DFT results

TiMo2Cu (space group F-43m)
functional: DFT-r2SCAN
remark: doubtful
λ: 1.034
average distance an electron travels between collisions at 300 K: 1.479 nm

GaAgAu2 (space group No. 123)
functional: SCAN+rVV10
volume per atom: 16.7 Å³ per atom